Relaxed structures from a DFT study of an ordered monolayer of the sulfonic acid C12H26O3S (R-SO3H → RSO3* + H*, R = dodecyl, H* on a surface anion) on bare rutile GeO2(110)

They can include metastable forms, forms that only their symmetry keeps from distorting, and reference structures, such as a clean host or a free molecule. Many lattices were held, and may come from another functional. Learned potentials proposed many of the starting structures, and made any amorphous part.

A slab (36 C, 32 Ge, 78 H, 73 O and 3 S atoms), relaxed in rev-vdW-DF2 with the first 48 atoms held:
222
Lattice="4.6508 3.3609 0 -7.286 10.0826 0 0 0 48" pbc="T T F"
O 0.502 4.201 1
O 2.828 5.882 1
O -3.141 9.242 1
O -0.815 10.923 1
Ge -0.66 3.361 2.066
Ge 1.665 5.041 2.066
Ge -4.303 8.402 2.066
Ge -1.978 10.083 2.066
O 0.484 1.776 2.162
O 2.809 3.457 2.162
O -1.805 4.944 2.163
O 0.52 6.625 2.163
O -3.159 6.818 2.162
O -0.833 8.498 2.162
O -5.448 9.986 2.163
O -3.123 11.666 2.163
Ge 2.324 1.68 2.459
Ge 4.649 3.361 2.459
Ge -1.319 6.722 2.459
Ge 1.006 8.402 2.459
O 0.502 4.2 3.44
O 2.827 5.881 3.44
O -3.141 9.242 3.44
O -0.816 10.922 3.44
O 2.323 1.68 4.256
O 4.649 3.361 4.256
O -1.32 6.722 4.256
O 1.006 8.402 4.256
Ge 0.502 4.2 5.282
Ge 2.827 5.881 5.282
Ge -3.141 9.242 5.282
Ge -0.816 10.922 5.282
O 0.053 2.372 5.391
O 2.378 4.053 5.391
O -1.375 4.349 5.39
O 0.95 6.029 5.39
O -3.59 7.413 5.391
O -1.264 9.094 5.391
O -5.018 9.39 5.39
O -2.693 11.07 5.39
Ge 1.161 0.84 5.512
Ge 3.486 2.52 5.512
Ge -2.482 5.881 5.512
Ge -0.157 7.562 5.512
O 2.323 1.68 6.677
O 4.649 3.36 6.677
O -1.32 6.721 6.677
O 1.006 8.402 6.677
O 0.507 4.201 7.29
O 2.824 5.882 7.293
O -3.155 9.263 7.308
O -0.828 10.933 7.308
Ge -0.663 3.368 8.499
Ge 1.659 5.05 8.513
O -3.188 6.871 8.545
Ge -4.307 8.402 8.521
Ge -1.979 10.083 8.532
Ge 2.32 1.684 8.63
O 0.456 1.818 8.571
Ge 4.645 3.367 8.629
O 2.778 3.499 8.58
O -1.773 4.909 8.571
Ge -3.65 5.052 8.618
O 0.543 6.586 8.585
O -0.875 8.541 8.562
O -5.426 9.952 8.602
O -3.098 11.634 8.605
Ge -1.327 6.727 8.655
O -1.798 2.514 9.753
O 0.508 4.177 9.75
O -5.459 7.564 9.786
O -3.159 9.245 9.78
O -0.021 0.037 10.546
O -3.664 5.105 10.471
O 2.309 1.694 10.552
O -1.363 6.752 10.559
O 0.947 6.041 11.556
Ge -1.842 2.56 11.658
O 2.367 4.072 11.714
Ge 0.486 4.238 11.655
O -1.364 4.361 11.717
Ge -0.122 7.6 11.748
O -1.31 9.12 11.713
Ge -3.174 9.283 11.686
Ge -0.832 10.925 11.721
O -2.708 11.115 11.678
Ge 1.143 0.86 11.756
O 0.035 2.414 11.804
Ge 3.47 2.556 11.783
Ge -2.533 5.883 11.815
O -3.621 7.472 11.839
O -5.041 9.389 11.783
O 0.995 8.39 12.943
O -1.264 6.697 12.999
O -7.266 10.091 13.002
O -4.968 11.742 12.996
O 0.545 4.475 13.632
O 2.63 5.9 13.606
O -3.134 9.473 13.677
H -1.483 7.285 13.786
O -1.011 10.787 13.762
H 1.975 1.783 13.949
H 0.054 0.399 13.972
S 1.776 4.926 14.401
S -1.888 9.785 14.491
O 2.537 3.811 14.891
O -1.211 8.548 14.865
O 0.802 1.238 15.074
H 0.527 6.729 15.134
C 1.12 5.975 15.678
H -2.62 11.645 15.691
H -1.744 3.801 15.858
C -2.485 10.582 15.955
H -3.482 10.133 16.117
H 0.446 5.333 16.269
C 2.212 6.621 16.527
S 0.885 0.93 16.565
O -5.336 10.053 16.849
H 2.31 2.775 16.927
H 0.577 3.207 16.913
H -5.279 7.582 17.009
H 1.017 8.374 16.971
O 4.231 3.918 17.099
H 2.788 5.84 17.05
C -1.58 10.412 17.177
C 1.32 2.495 17.311
H -1.357 9.343 17.336
C -3.065 4.241 17.524
H -1.281 5.435 17.8
H -2.82 11.931 18.072
H 0.851 7.066 18.155
C -2.031 4.913 18.427
C -2.3 11.015 18.395
H -3.083 10.315 18.744
C 1.298 2.493 18.838
H -3.185 6.7 18.821
H 1.018 4.638 18.877
H -1.48 4.139 18.996
H 2.707 4.121 18.984
H -5.148 8.581 19.114
H 2.005 1.737 19.225
H 0.292 2.215 19.204
C 1.689 3.887 19.344
C -2.655 5.917 19.397
C -1.362 11.399 19.54
H -0.864 7.085 19.743
H -3.431 5.404 19.999
H -0.958 10.499 20.044
H -2.522 13.15 20.002
C -1.647 6.575 20.34
C -2.052 12.314 20.555
H 1.43 6.217 20.741
H -2.788 8.378 20.704
H -1.557 2.291 20.948
C 1.628 4.066 20.859
H -1.127 5.792 20.926
H -4.903 10.013 21.1
H -2.882 11.771 21.052
H 0.599 3.865 21.22
C 2.052 5.475 21.28
C -2.289 7.583 21.293
H 2.28 3.319 21.353
C -5.759 9.527 21.611
H -0.497 8.729 21.708
H 0.416 1.274 21.911
H -3.094 7.08 21.864
H -5.324 8.709 22.217
C -1.304 8.221 22.274
C -6.433 10.547 22.529
H -2.886 4.528 22.613
H -2.451 10.022 22.623
C 1.951 5.738 22.781
H -1.227 3.96 22.853
H -0.81 7.426 22.867
H -4.632 11.628 23.041
H -2.637 13.428 23.048
H 0.907 5.565 23.112
C -2.275 3.793 23.173
C -1.967 9.223 23.218
H 2.572 5.002 23.329
C -5.489 11.158 23.564
H -4.832 6.997 23.686
H 0.693 2.915 23.827
H -2.787 8.717 23.766
C -1.006 9.853 24.227
H -5.056 10.354 24.19
C 1.123 2.114 24.459
H -2.563 6.223 24.499
H -2.134 11.667 24.55
C -2.395 4.072 24.67
H -0.91 5.641 24.745
H -0.531 9.055 24.83
H 0.267 1.645 24.983
H 2.941 3.173 24.968
H 1.207 7.27 24.989
C -1.96 5.483 25.062
H -1.789 3.334 25.23
C -1.689 10.857 25.157
C 2.064 2.739 25.49
H 1.006 4.611 25.671
H -4.536 8.589 25.723
H -2.537 10.362 25.666
H 2.468 1.946 26.15
C -5.396 8.091 26.202
C 1.401 3.823 26.34
H -2.165 7.916 26.355
C -2.08 5.768 26.559
H -0.542 7.279 26.65
H -5.905 8.838 26.832
H 0.523 3.393 26.858
H 3.228 4.89 26.87
H -3.135 5.639 26.873
C -1.603 7.168 26.945
H -4.995 7.307 26.866
H -1.499 5.014 27.125
C 2.347 4.447 27.365
H 1.853 5.245 27.942
H 2.713 3.691 28.079
C -1.755 7.47 28.434
H -2.81 7.398 28.748
H -1.402 8.484 28.681
H -1.178 6.757 29.045

A slab (36 C, 32 Ge, 78 H, 73 O and 3 S atoms), relaxed in rev-vdW-DF2 with the first 48 atoms held:
222
Lattice="9.3017 6.7217 0 -3.643 5.0413 0 0 0 48" pbc="T T F"
O 0.502 4.201 1
O 2.828 5.882 1
O 5.153 7.562 1
O 7.479 9.242 1
Ge -0.661 3.361 2.066
Ge 1.665 5.041 2.066
Ge 3.99 6.722 2.066
Ge 6.316 8.402 2.066
O 0.484 1.776 2.162
O 2.809 3.457 2.162
O -1.805 4.944 2.163
O 5.135 5.137 2.162
O 0.52 6.625 2.163
O 7.46 6.818 2.162
O 2.846 8.305 2.163
O 5.171 9.986 2.163
Ge 2.324 1.68 2.459
Ge 4.649 3.361 2.459
Ge 6.975 5.041 2.459
Ge 9.3 6.722 2.459
O 0.502 4.2 3.44
O 2.827 5.881 3.44
O 5.153 7.561 3.44
O 7.478 9.242 3.44
O 2.323 1.68 4.256
O 4.649 3.361 4.256
O 6.974 5.041 4.256
O 9.299 6.722 4.256
Ge 0.501 4.2 5.282
Ge 2.827 5.881 5.282
Ge 5.152 7.561 5.282
Ge 7.478 9.242 5.282
O 0.053 2.372 5.391
O 2.378 4.053 5.391
O -1.375 4.349 5.39
O 4.704 5.733 5.391
O 0.95 6.029 5.39
O 7.029 7.413 5.391
O 3.276 7.71 5.39
O 5.601 9.39 5.39
Ge 1.161 0.84 5.512
Ge 3.486 2.52 5.512
Ge 5.811 4.201 5.512
Ge 8.137 5.881 5.512
O 2.323 1.68 6.677
O 4.649 3.36 6.677
O 6.974 5.041 6.677
O 9.3 6.721 6.677
O 0.509 4.205 7.294
O 2.828 5.882 7.308
O 5.15 7.559 7.303
O 7.472 9.238 7.295
Ge -0.662 3.359 8.497
Ge 1.668 5.043 8.519
Ge 3.992 6.723 8.522
Ge 6.312 8.399 8.526
Ge 2.318 1.677 8.64
O 0.458 1.822 8.56
Ge 4.651 3.361 8.621
O 2.783 3.496 8.595
O -1.77 4.905 8.561
Ge 6.976 5.043 8.645
O 5.106 5.175 8.587
O 0.547 6.587 8.594
Ge 9.301 6.721 8.625
O 7.425 6.855 8.575
O 2.873 8.268 8.584
O 5.194 9.939 8.574
O -1.813 2.527 9.758
O 0.498 4.199 9.752
O 2.832 5.893 9.781
O 5.139 7.547 9.776
O -3.633 5.044 10.483
O 1.023 8.405 10.533
O 2.301 1.664 10.554
O 6.974 5.044 10.562
Ge 0.508 4.178 11.645
O 5.602 9.383 11.638
O 0.054 2.381 11.733
Ge 3.482 2.524 11.731
O 2.385 4.057 11.652
Ge 2.819 5.883 11.699
O 0.941 6.02 11.695
O 7.024 7.411 11.662
Ge 5.162 7.572 11.701
Ge 7.48 9.237 11.677
Ge 5.817 4.207 11.762
O -1.345 4.332 11.759
Ge -2.523 5.838 11.809
O 4.684 5.755 11.826
O 3.289 7.689 11.814
Ge 4.544 10.954 11.796
O 2.32 1.741 13.016
O 4.654 3.367 12.968
O 3.327 10.063 12.991
O 5.664 11.746 12.977
O 0.638 4.167 13.628
O 7.389 9.186 13.618
O 2.602 5.729 13.718
O 5.326 7.738 13.692
H -0.842 6.366 13.792
H 4.882 3.532 13.995
H 6.718 4.964 13.971
S 1.399 5.179 14.465
S 6.492 8.317 14.486
O 0.482 6.211 14.931
H 5.303 10.247 14.949
O 5.642 4.193 15.083
O 7.24 7.302 15.18
H 2.331 3.255 15.311
C 5.747 9.472 15.598
C 2.147 4.234 15.78
H 3.117 4.727 15.911
H -1.807 3.958 16.043
H 4.945 8.906 16.105
S 2.037 8.982 16.594
C 6.736 10.088 16.587
H 4.914 6.145 16.808
H 6.687 6.037 16.926
H 0.375 3.808 16.992
H 9.063 6.714 16.992
O 3.256 8.268 16.972
O 4.439 3.343 17.057
C 1.42 4.137 17.122
H 7.265 9.29 17.138
C 5.747 5.591 17.276
H 0.791 6.17 17.523
C 5.966 10.982 17.566
H 1.95 3.326 17.654
H 2.506 5.902 17.702
C 1.521 5.444 17.91
H -1.694 5.569 18.127
H 5.198 10.368 18.075
C -2.461 4.937 18.62
C 5.637 5.621 18.796
H 4.824 7.622 18.808
H 6.59 7.56 18.942
H -0.198 1.517 18.997
H 4.702 5.126 19.116
H -1.908 4.167 19.194
H 6.471 5.051 19.248
C 5.656 7.072 19.285
C 1.373 5.347 19.43
C 0.348 0.746 19.58
H 0.697 7.387 19.607
H 0.401 4.894 19.704
H 2.441 7.202 19.713
H 2.158 4.682 19.844
C 1.487 6.747 20.046
H 8.871 6.828 20.042
H 1.916 2.093 20.237
C 1.147 1.433 20.686
C 5.551 7.206 20.801
H 4.67 9.18 20.78
H 6.438 9.179 20.893
H -0.312 2.989 21.033
H 4.634 6.694 21.156
H -1.943 5.711 21.269
H 6.399 6.681 21.285
C 5.527 8.664 21.259
C 0.258 2.246 21.627
H 4.258 3.791 21.586
C 1.4 6.821 21.569
H 2.375 8.749 21.713
H 0.465 6.34 21.916
H 2.231 6.246 22.025
H -0.499 1.576 22.082
C 1.44 8.269 22.066
H 1.772 3.648 22.284
C 1.016 2.975 22.735
C 5.431 8.822 22.774
H 4.515 10.781 22.756
H 6.282 10.81 22.864
H -0.477 4.508 23.038
H 4.531 8.291 23.143
H 6.296 8.317 23.25
C 5.382 10.278 23.231
H 1.583 2.238 23.339
H 4.126 5.373 23.522
C 1.333 8.429 23.582
C 0.095 3.782 23.65
H 5.888 5.35 23.656
H 0.41 7.934 23.941
C 4.968 4.853 24.022
H -0.658 3.105 24.1
H 2.175 7.9 24.072
H 1.586 5.205 24.317
H 7.979 7.333 24.719
C 5.287 10.435 24.748
H 0.442 0.674 24.823
C 0.827 4.533 24.762
H -0.651 6.085 25.026
H 4.397 9.889 25.119
C 8.855 6.851 25.198
H 6.161 9.947 25.221
H 1.389 3.81 25.386
H 3.982 7.029 25.419
C 4.852 5.056 25.533
H 5.741 7.026 25.557
C -0.111 5.35 25.653
H 3.934 4.558 25.904
C 4.826 6.532 25.935
H 5.699 4.552 26.041
H -0.886 4.682 26.073
H 1.381 6.762 26.39
H -1.558 2.207 26.644
C 8.757 7.025 26.713
H 0.201 2.329 26.762
C 0.614 6.074 26.786
C -0.673 1.766 27.14
H 7.888 6.455 27.092
H -3.295 4.898 27.193
H -0.081 6.667 27.402
C 4.706 6.752 27.441
H 1.122 5.356 27.451
H 4.706 7.824 27.695
H 3.774 6.313 27.833
H 5.546 6.281 27.979
C -0.79 1.951 28.652
H -0.884 3.014 28.924
H 7.628 8.146 29.047
H 0.096 1.548 29.17

A slab (36 C, 32 Ge, 78 H, 73 O and 3 S atoms), relaxed in rev-vdW-DF2 with the first 48 atoms held:
222
Lattice="4.6508 3.3609 0 -7.286 10.0826 0 0 0 48" pbc="T T F"
O 0.502 4.201 1
O 2.828 5.882 1
O -3.141 9.242 1
O -0.815 10.923 1
Ge -0.66 3.361 2.066
Ge 1.665 5.041 2.066
Ge -4.303 8.402 2.066
Ge -1.978 10.083 2.066
O 0.484 1.776 2.162
O 2.809 3.457 2.162
O -1.805 4.944 2.163
O 0.52 6.625 2.163
O -3.159 6.818 2.162
O -0.833 8.498 2.162
O -5.448 9.986 2.163
O -3.123 11.666 2.163
Ge 2.324 1.68 2.459
Ge 4.649 3.361 2.459
Ge -1.319 6.722 2.459
Ge 1.006 8.402 2.459
O 0.502 4.2 3.44
O 2.827 5.881 3.44
O -3.141 9.242 3.44
O -0.816 10.922 3.44
O 2.323 1.68 4.256
O 4.649 3.361 4.256
O -1.32 6.722 4.256
O 1.006 8.402 4.256
Ge 0.502 4.2 5.282
Ge 2.827 5.881 5.282
Ge -3.141 9.242 5.282
Ge -0.816 10.922 5.282
O 0.053 2.372 5.391
O 2.378 4.053 5.391
O -1.375 4.349 5.39
O 0.95 6.029 5.39
O -3.59 7.413 5.391
O -1.264 9.094 5.391
O -5.018 9.39 5.39
O -2.693 11.07 5.39
Ge 1.161 0.84 5.512
Ge 3.486 2.52 5.512
Ge -2.482 5.881 5.512
Ge -0.157 7.562 5.512
O 2.323 1.68 6.677
O 4.649 3.36 6.677
O -1.32 6.721 6.677
O 1.006 8.402 6.677
O 0.507 4.197 7.297
O 2.828 5.876 7.3
O -3.145 9.251 7.289
O -0.821 10.927 7.297
Ge -0.662 3.362 8.51
Ge 1.662 5.042 8.523
Ge -4.288 8.413 8.493
Ge -1.993 10.07 8.5
Ge -0.001 0 8.632
O 0.462 1.813 8.589
O 2.781 3.49 8.595
O -1.776 4.909 8.572
O 0.542 6.584 8.581
O -3.191 6.871 8.554
Ge 1.005 8.405 8.619
O -0.874 8.544 8.565
O -5.412 9.943 8.578
O -3.093 11.619 8.587
Ge -1.324 6.724 8.657
Ge -4.961 11.76 8.662
O -5.465 7.571 9.725
O -1.81 2.518 9.764
O 0.496 4.186 9.759
O -3.149 9.243 9.801
O -3.664 5.083 10.479
O -7.264 10.062 10.524
O -1.361 6.751 10.555
O -4.943 11.726 10.582
Ge -5.467 7.566 11.523
O 0.948 6.024 11.617
O 2.366 4.056 11.675
Ge 0.498 4.214 11.673
O -1.361 4.325 11.746
Ge 2.815 5.881 11.688
Ge 1.124 0.837 11.815
O 0.036 2.402 11.792
Ge 3.507 2.548 11.813
Ge -2.515 5.837 11.81
O -3.641 7.427 11.843
Ge -0.13 7.583 11.775
O -1.262 9.143 11.763
Ge -3.14 9.241 11.798
O -2.65 11.068 11.816
O -5.026 9.349 11.852
O 2.309 1.697 12.992
O 4.623 3.393 13.002
O -1.294 6.675 12.966
O 1 8.37 12.96
O 0.589 4.389 13.677
O 2.673 5.792 13.687
O -2.973 9.336 13.726
H -1.672 7.023 13.89
H -5.022 11.647 14.017
S 1.611 5.112 14.537
H -7.225 10.041 14.487
H 0.493 7.173 14.62
S -3.205 8.551 15.027
O -2.267 7.398 15.108
O -4.592 8.188 15.202
C 0.743 6.422 15.381
O -5.194 11.327 15.442
O 2.18 4.236 15.522
O -2.547 13.247 15.525
H -0.178 5.95 15.764
H -1.558 9.919 15.899
H -3.164 10.673 15.901
H -2.185 4.178 16.054
H -0.1 2.71 16.195
C -2.612 9.765 16.18
S -6.209 10.755 16.335
C 1.58 7.045 16.495
H 0.413 8.871 16.612
C 0.155 2.034 17.028
H 1.942 6.257 17.178
C 0.756 8.065 17.287
H -0.769 1.593 17.436
O -5.724 9.985 17.444
H 1.953 3.056 17.646
H -0.153 7.564 17.673
C -2.795 9.472 17.672
H -3.382 11.524 17.844
H -3.781 9.025 17.861
H -2.021 8.773 18.03
C 1.016 2.698 18.106
H 0.007 4.626 18.066
H -2.254 5.885 18.057
H -1.679 11.251 18.13
C -2.677 10.841 18.352
C -3.11 5.304 18.455
C 0.307 3.856 18.804
H -4.406 7.012 18.775
H 1.287 1.937 18.858
H -2.673 4.486 19.059
H -0.63 3.489 19.265
H 2.091 4.922 19.42
C -3.947 6.199 19.369
H 3.882 2.973 19.664
H -0.139 8.971 19.784
C 1.182 4.489 19.887
C -2.927 10.959 19.853
H 0.079 6.352 20.028
H -6.354 9.367 19.965
H -2.301 7.398 20.097
H -3.956 10.629 20.099
C -2.723 12.421 20.266
H -2.238 10.307 20.422
C -3.136 6.802 20.517
H 1.541 3.694 20.57
C 0.461 5.559 20.702
H -4.441 8.489 20.864
H -2.663 5.988 21.099
H -0.434 5.107 21.174
H 2.201 6.693 21.324
H -0.611 1.422 21.415
C -3.955 7.689 21.454
H 1.077 0.982 21.704
C -2.919 12.75 21.743
C 1.332 6.186 21.79
H -4.779 7.097 21.901
C 0.039 0.774 22.036
H 0.139 7.978 22.047
H 3.326 2.444 22.05
H -2.256 8.85 22.116
H 1.752 5.382 22.426
H -2.269 12.101 22.362
C -3.118 8.322 22.568
C 0.573 7.176 22.673
H -4.353 10.079 22.787
H -0.289 6.656 23.136
H -0.396 3.29 23.157
H -2.682 7.527 23.203
H -2.388 5.01 23.309
H 1.293 2.819 23.389
C -3.901 9.305 23.437
C -0.101 1.173 23.505
C 0.264 2.635 23.761
H 3.512 4.346 23.844
C 1.437 7.793 23.772
H -4.75 8.779 23.919
H -2.185 10.482 24.024
H 0.543 0.52 24.124
H 0.16 9.502 24.148
H 1.921 6.986 24.352
C -3.049 9.985 24.509
H -4.254 11.77 24.644
C 0.658 8.699 24.725
H -0.129 5.158 24.881
H 1.571 4.691 25.013
C 0.187 3.051 25.23
H -0.158 8.115 25.197
H -2.618 9.221 25.183
H -2.282 6.512 25.341
C -3.822 11.018 25.33
C 0.569 4.516 25.45
H -0.837 2.875 25.615
H 0.854 2.402 25.83
C -3.12 5.96 25.814
H -4.681 10.522 25.822
H -2.11 12.236 25.915
H -4.359 7.698 26.14
H -2.65 5.154 26.412
C -2.965 11.719 26.383
C -3.879 6.906 26.744
C 0.576 4.938 26.918
H -3.543 12.471 26.943
H 0.834 6.003 27.032
H -2.556 10.997 27.11
H -0.054 9.714 27.23
H -2.161 8.108 27.346
H -0.412 4.783 27.382
H 1.31 4.351 27.495
C -2.985 7.539 27.809
H -2.53 6.769 28.455
H -3.548 8.23 28.455

A slab (24 C, 24 Ge, 52 H, 54 O and 2 S atoms), relaxed in rev-vdW-DF2 with the first 36 atoms held:
156
Lattice="-8.2938 1.6804 0 1.3176 -6.7217 0 0 0 48" pbc="T T F"
O -0.506 -4.201 1
O -6.474 -0.84 1
O -4.149 0.84 1
Ge -1.668 -5.041 2.066
Ge 0.657 -3.361 2.066
Ge -5.311 0 2.066
O -5.138 -5.138 2.163
O -2.813 -3.458 2.163
O -6.492 -3.265 2.162
O -0.488 -1.777 2.163
O -4.167 -1.585 2.162
O -1.841 0.096 2.162
Ge -4.652 -3.361 2.459
Ge -2.327 -1.681 2.459
Ge -0.002 0 2.459
O -0.506 -4.202 3.44
O -6.474 -0.841 3.44
O -4.149 0.84 3.44
O -4.653 -3.361 4.256
O -2.328 -1.681 4.256
O -0.002 0 4.256
Ge -0.506 -4.202 5.282
Ge -6.475 -0.841 5.282
Ge -4.149 0.84 5.282
O -0.955 -6.03 5.391
O -2.383 -4.053 5.39
O -6.923 -2.669 5.391
O -0.058 -2.373 5.39
O -4.598 -0.989 5.391
O -6.026 0.988 5.39
Ge -5.816 -4.201 5.512
Ge -3.49 -2.521 5.512
Ge -1.165 -0.841 5.512
O -4.653 -3.361 6.677
O -2.328 -1.681 6.677
O -0.002 -0.001 6.677
O -0.501 -4.202 7.301
O -6.472 -0.844 7.31
O -4.149 0.833 7.301
Ge -1.665 -5.044 8.508
Ge -7.632 -1.68 8.534
Ge -5.318 -0.003 8.525
O -5.104 -5.176 8.56
O -2.786 -3.499 8.587
Ge -4.654 -3.366 8.634
O -6.517 -3.221 8.576
O -0.46 -1.824 8.56
Ge -2.323 -1.683 8.631
O -4.195 -1.55 8.602
Ge 0 -0.003 8.615
O -1.874 0.133 8.569
O -0.506 -4.205 9.768
O -6.473 -0.826 9.8
O -4.16 0.841 9.765
O -2.303 -1.674 10.536
O -8.272 1.65 10.475
O -4.666 -3.381 10.555
O -0.977 -6.035 11.685
Ge -2.834 -5.859 11.66
Ge -0.502 -4.22 11.684
O -2.386 -4.038 11.669
O -6.932 -2.666 11.705
Ge -3.485 -2.509 11.728
Ge -5.861 -4.231 11.79
O -0.049 -2.417 11.775
O -4.584 -0.967 11.777
Ge -6.477 -0.841 11.756
Ge -1.104 -0.833 11.777
O -5.996 0.976 11.814
O 0.001 -0.005 12.948
O -4.644 -3.337 13.039
O -2.282 -1.739 12.986
H -5.124 -2.66 13.589
O -2.76 -5.641 13.697
O -0.646 -4.344 13.69
O -6.44 -1.109 13.684
H -2.486 -1.151 13.785
S -1.468 -5.365 14.441
O -2.097 0.113 14.753
H -4.716 -5.308 15.022
H -7.751 0.945 15.098
S -6.324 -0.912 15.211
H -1.432 -2.582 15.547
H -3.178 -2.951 15.639
O -4.93 -1.148 15.57
C -6.761 0.782 15.555
O -7.304 -1.749 15.872
C -1.843 -4.636 16.02
C -2.195 -3.158 16.093
H -2.62 -5.307 16.427
H -0.902 -4.83 16.562
H -5.112 -3.556 16.849
H -6.805 -4.008 16.907
C -6.773 1.034 17.064
H -3.384 -0.966 17.335
H -1.641 -0.676 17.294
C -5.822 -4.234 17.359
H -7.498 0.352 17.544
H -5.786 0.79 17.502
C -2.192 -2.748 17.575
C -2.43 -1.257 17.809
H -1.218 -3.037 18.018
H -2.96 -3.33 18.12
H -7.147 -2.176 18.641
H -5.429 -1.795 18.586
C -5.854 -3.899 18.849
H -0.683 -5.51 19.036
H -2.414 -5.881 19.074
C -6.174 -2.426 19.109
H -4.878 -4.15 19.31
C -2.456 -0.892 19.293
H -6.6 -4.539 19.361
C -1.443 -6.137 19.544
H -3.215 -1.511 19.811
H -1.486 -1.153 19.762
H -5.777 0.045 20.32
H -7.501 -0.339 20.352
C -6.211 -2.058 20.591
H -2.794 -4.053 20.804
H -1.071 -3.658 20.77
C -6.532 -0.584 20.833
C -1.492 -5.768 21.026
H -6.959 -2.688 21.111
H -5.236 -2.303 21.059
C -1.821 -4.296 21.278
H -0.519 -6.013 21.497
H -3.558 0.318 21.537
H -4.845 -4.818 22.02
H -7.885 1.514 22.03
C -6.595 -0.196 22.311
H -1.483 -1.817 22.514
C -6.923 1.279 22.529
H -3.199 -2.233 22.557
C -1.877 -3.934 22.762
H -7.351 -0.822 22.824
H -5.627 -0.435 22.796
C -2.221 -2.468 23.023
H -0.902 -4.17 23.234
H -2.62 -4.58 23.269
H -6.987 -3.342 23.651
H -5.272 -2.938 23.697
C -5.694 -5.035 24
C -6.044 -3.558 24.188
H -1.962 0.034 24.277
H -3.67 -0.448 24.368
H -4.731 -5.253 24.504
C -2.27 -2.116 24.51
H -7.769 1.061 24.51
C -2.663 -0.661 24.767
H -2.984 -2.79 25.019
H -1.282 -2.323 24.963
C -6.185 -3.145 25.652
H -6.427 -2.075 25.748
H -2.675 -0.425 25.843
H -6.986 -3.718 26.148
H -5.252 -3.329 26.209

A slab (24 C, 24 Ge, 52 H, 54 O and 2 S atoms), relaxed in rev-vdW-DF2 with the first 36 atoms held:
156
Lattice="6.9763 5.0413 0 -3.643 5.0413 0 0 0 48" pbc="T T F"
O 0.502 4.201 1
O 2.828 5.882 1
O 5.153 7.562 1
Ge -0.66 3.361 2.066
Ge 1.665 5.041 2.066
Ge 3.99 6.722 2.066
O 0.484 1.776 2.162
O 2.809 3.457 2.162
O -1.805 4.944 2.163
O 5.135 5.137 2.162
O 0.52 6.625 2.163
O 2.846 8.305 2.163
Ge 2.324 1.68 2.459
Ge 4.649 3.361 2.459
Ge 6.975 5.041 2.459
O 0.502 4.2 3.44
O 2.827 5.881 3.44
O 5.153 7.561 3.44
O 2.323 1.68 4.256
O 4.649 3.361 4.256
O 6.974 5.041 4.256
Ge 0.502 4.2 5.282
Ge 2.827 5.881 5.282
Ge 5.152 7.561 5.282
O 0.053 2.372 5.391
O 2.378 4.053 5.391
O -1.375 4.349 5.39
O 4.704 5.733 5.391
O 0.95 6.029 5.39
O 3.276 7.71 5.39
Ge 1.161 0.84 5.512
Ge 3.486 2.52 5.512
Ge 5.811 4.201 5.512
O 2.323 1.68 6.677
O 4.649 3.36 6.677
O 6.974 5.041 6.677
O -1.814 2.515 7.299
O 0.507 4.193 7.307
O 2.828 5.87 7.299
Ge -0.649 3.366 8.533
Ge 1.655 5.03 8.534
Ge 3.993 6.716 8.493
O 0.454 1.813 8.582
O 2.783 3.496 8.581
O -1.776 4.897 8.552
Ge -3.636 5.038 8.632
O 5.11 5.171 8.602
O 0.556 6.581 8.553
Ge -1.315 6.714 8.628
O 2.876 8.263 8.583
Ge 1.005 8.392 8.63
O 0.494 4.209 9.807
O 2.823 5.888 9.759
O 5.146 7.569 9.758
O -3.594 5.026 10.542
O -1.288 6.681 10.49
O 1.006 8.353 10.54
O 4.728 5.707 11.614
Ge 2.855 5.832 11.643
Ge 5.182 7.523 11.641
O 0.048 2.363 11.743
O 2.385 4.048 11.737
Ge 2.19 9.22 11.7
Ge 0.504 4.194 11.815
O -1.379 4.289 11.807
Ge -2.418 5.902 11.81
O 1.009 6.011 11.809
Ge -0.182 7.513 11.808
O 3.3 7.67 11.753
O 4.646 3.421 12.985
O 6.945 5.072 12.991
O -1.297 6.714 12.971
O 0.548 4.117 13.723
O 3.098 5.78 13.708
O 5.086 7.263 13.721
H -3.289 4.559 13.75
H 1.469 8.025 13.755
S 3.812 6.888 14.423
O 2.934 8.035 14.664
O -1.541 4.741 14.967
S -0.083 4.721 14.993
O 0.578 5.96 15.366
H 6.166 5.452 15.552
H 0.092 2.492 15.667
H 2.48 3.3 15.747
H 4.888 4.275 15.914
C 4.259 6.341 16.051
C 0.363 3.436 16.166
C 5.303 5.251 16.208
H 3.283 6.077 16.494
H 4.592 7.291 16.505
C 1.815 3.433 16.619
H -0.319 3.603 17.019
H 2.048 4.408 17.086
H -1.752 6.379 17.118
H -2.935 4.315 17.284
H 0.552 7.353 17.445
C 2.049 2.305 17.628
C 5.766 5.224 17.67
H 2.768 8.207 17.741
H -0.808 1.178 17.937
C 3.182 9.207 17.968
H 4.892 5.062 18.331
C -0.201 7.368 18.253
H 1.289 2.369 18.434
H -0.121 5.244 18.627
H 3.583 3.272 18.814
H 2.194 6.151 19.014
H -1.378 3.301 19.122
C 0.039 6.185 19.189
C 3.653 9.249 19.421
H 4.315 7.191 19.521
H -2.923 5.214 19.649
C -2.27 3.155 19.764
C 1.431 6.16 19.818
H -0.724 6.188 19.995
H 2.779 9.116 20.09
H 1.501 4.027 20.161
H 1.598 7.097 20.385
H 3.812 4.914 20.626
C 1.649 4.961 20.739
H 0.105 2.27 20.972
C -1.841 3.186 21.231
H 5.787 6.166 21.34
C 3.024 4.928 21.405
H -1.449 4.191 21.479
H 0.866 4.958 21.523
C -0.8 2.127 21.596
H 3.052 2.795 21.748
H 4.24 8.091 21.869
H 3.178 5.863 21.978
C 3.202 3.726 22.331
H 1.724 8.716 22.273
H 1.537 1.225 22.856
C 4.559 3.667 23.031
C -0.407 2.156 23.073
H 2.4 3.737 23.096
H -3.414 5.134 23.215
H -0.017 3.161 23.328
H 0.929 6.566 23.305
C 0.621 1.096 23.465
H 4.702 4.582 23.639
H -1.316 2.024 23.692
H 3.249 7.397 23.927
C 1.068 7.474 23.923
C 2.412 7.405 24.645
H 0.249 7.464 24.665
H -0.713 5.2 24.763
C 0.99 1.14 24.949
H 1.39 2.142 25.193
H -2.043 4.098 25.17
C -1.642 5.107 25.349
H 2.494 6.497 25.264
H 2.552 8.276 25.306
H 0.071 1.028 25.554
H -1.374 5.178 26.415
